r2SCAN+rVV10 predicts that rhombohedral PdCoO2(0001) grown on W(111) [Pm-3n] has a work of separation (WoS) of 6.30 J/m², a minimum distance across the interface d_min of 2.52 Å and a Φ(PdCoO2) − Φ(W) of 0.35 eV.

r2SCAN+rVV10 predicts that cubic CdS(110) on top of tetragonal InGaP2(100) [zincblende (110)], fit 3 (remark: this method missed its lab check) has an Ev(CdS) - Ev(InGaP2) of -1.03 eV and an Ec(CdS) - Ec(InGaP2) of -0.89 eV.

r2SCAN+rVV10 with HSE06 band edges predicts that tetragonal CdZnTe2(100) [zincblende (110)] on top of orthorhombic BaH2(001) has an Ev(CdZnTe2) - Ev(BaH2) of 1.38 eV and an Ec(CdZnTe2) - Ec(BaH2) of -0.97 eV.

r2SCAN with HSE06 band edges predicts that NiSb on In2AsP(110) (remark: this method failed a lab check: a barrier's change between two contacts on one III–V crystal; this method failed a lab check: a barrier's change between two nitrides or other such compounds on Si or Ge) has an n-type SBH of -0.05 eV and a p-type SBH of 0.80 eV.